Simulation summary

When Ta<sub>2</sub>WIr (space group P4/mmm) is calculated with r2SCAN meta-GGA, the shortest Ta–Ir distance is 2.77 Å and the shortest Ta–W distance is 2.77 Å.